Computed values

Compound; System; Functional; Remark; Enthalpy at 298 K relative to the separated reactants [kJ/mol]
reactant complex (RC) of the protolysis IrCl3(g) + HCOOH(g) → Ir(HCOO)Cl2(g) + HCl(g); triplet; PW6B95-D3(BJ)//ωB97X-D3(BJ); "not checked against measurements; strong spin-orbit coupling is left out"; -109.1